With DFT (PBEsol), we obtain for a neutral As-on-Al antisite in AlAs [Imm2] (under -1.6% of biaxial strain in the (110) plane, 32-atom cell, Al-rich) a defect formation energy of 3.13 eV.
Calculations on a neutral Ge-on-Pd antisite (site 1 of 2) in PdNiGe [Pmn21] (24-atom cell, from the pure elements) with DFT-LDA (remark: doubtful: it includes the strain energy of another functional's geometry) yield a defect formation energy of 1.67 eV.
With DFT (PBE), we obtain for a neutral Si vacancy (site 3 of 4) in Ge3Si7 [C2] (40-atom cell, Ge-rich) a defect formation energy of 3.26 eV.
Calculations on a neutral cesium vacancy in monoclinic CsH2PO4 [P21/m] (32-atom supercell, referenced to the pure elements) with DFT-LDA yield a defect formation energy of 6.56 eV.
With DFT (PBEsol), we obtain for a neutral indium vacancy in orthorhombic InS [Pnnm] (32-atom host supercell, In-rich regime) a defect formation energy of 3.23 eV.
With DFT (PBE), we obtain for a neutral hafnium vacancy in monoclinic hafnium zirconium nitride (HfZr2N3) [P2/m] (24-atom supercell, referenced to the pure elements) a defect formation energy of 2.46 eV.
With PET-OMat-S+D3(BJ) (machine-learned potential), we obtain for a neutral P vacancy in Ga2PAs [P-4m2] (32-atom cell, from the pure elements) a defect formation energy of 3.13 eV.
Calculations on a neutral selenium vacancy in NaCl-type LaSe (32-atom host supercell, La-rich regime) with SevenNet-l3i5 (machine-learned potential) yield a defect formation energy of 0.67 eV.
With rSCAN, we obtain for a neutral aluminum vacancy (site 5 of 5) in trigonal NbMoAl10 intermetallic [P312] (36-atom supercell, referenced to the pure elements) (remark: doubtful: it includes the strain energy of another functional's geometry) a defect formation energy of 2.40 eV.
Calculations on a neutral platinum vacancy in cubic LiMgPtSn intermetallic [F-43m] (32-atom supercell, referenced to the pure elements) with MACE-MPA-0 (machine-learned potential) yield a defect formation energy of 2.41 eV.
With SevenNet-l3i5+D3(BJ) (machine-learned potential), we obtain for a neutral aluminum vacancy (site 4 of 4) in monoclinic gallium aluminum nitride (GaAl2N3) [Cm] (36-atom supercell, referenced to the pure elements) a defect formation energy of 9.82 eV.
With DFT (PBE), we obtain for a neutral Ba vacancy (site 2 of 2) in Ba3HfTi2O9 [Pmm2] (30-atom cell, from the pure elements) (remark: doubtful) a defect formation energy of 8.72 eV.
Calculations on a neutral O vacancy (site 2 of 2) in SiO2 [P6322] (36-atom cell, Si-rich) with PBEsol+D3(BJ) (remark: doubtful: it includes the strain energy of another functional's geometry) yield a defect formation energy of 1.08 eV.
With DFT (PBEsol), we obtain for a neutral Ge vacancy (site 1 of 4) in Ge2Si3 [R3m] (40-atom cell, Ge-rich) (remark: doubtful: it includes the strain energy of another functional's geometry) a defect formation energy of 3.32 eV.
With r2SCAN+D3(BJ), we obtain for a neutral Pt vacancy (site 2 of 3) in Pt3TeSe5 [P3m1] (36-atom cell, from the pure elements) a defect formation energy of 2.85 eV.
Calculations on a neutral germanium-on-silicon antisite (site 2 of 2) in monoclinic GeSi2N4 [P21/m] (28-atom supercell, referenced to the pure elements) with DFT (PBE) yield a defect formation energy of 2.57 eV.